{"compound": "BiSbSiO5", "space_group": "Cm", "method": "MACE-MPA-0+D3(BJ) (machine-learned potential)", "polycrystalline transverse sound velocity [km s⁻¹]": 2.537, "Debye temperature derived from elastic moduli [K]": 347.4}
{"compound": "Ca2MgTeS2", "space_group": "C2/c", "method": "PBEsol", "polycrystalline transverse sound velocity [km s⁻¹]": 3.150, "Debye temperature derived from elastic moduli [K]": 361.8}
{"compound": "NaLi3Zn2Ge2Se8", "space_group": "P1", "method": "PBEsol", "polycrystalline transverse sound velocity [km s⁻¹]": 1.798, "Debye temperature derived from elastic moduli [K]": 208.2}
{"compound": "Mg2CdSc6Zn3", "space_group": "Cmmm", "method": "PET-MAD-S 1.6 (machine-learned potential)", "polycrystalline transverse sound velocity [km s⁻¹]": 2.990, "Debye temperature derived from elastic moduli [K]": 361.2}
{"compound": "BaPbLu4O8", "space_group": "Amm2", "method": "PBEsol", "polycrystalline transverse sound velocity [km s⁻¹]": 2.135, "Debye temperature derived from elastic moduli [K]": 293.0}
{"compound": "KRbCl2F2", "space_group": "Cmcm", "method": "HSE03", "polycrystalline transverse sound velocity [km s⁻¹]": 1.613, "Debye temperature derived from elastic moduli [K]": 185.9}
{"compound": "Hf3VP4", "space_group": "P3m1", "method": "PBEsol", "polycrystalline transverse sound velocity [km s⁻¹]": 3.115, "Debye temperature derived from elastic moduli [K]": 405.3}
{"compound": "MgZn3Te3Se", "space_group": "Amm2", "method": "PBEsol", "polycrystalline transverse sound velocity [km s⁻¹]": 1.953, "Debye temperature derived from elastic moduli [K]": 215.1}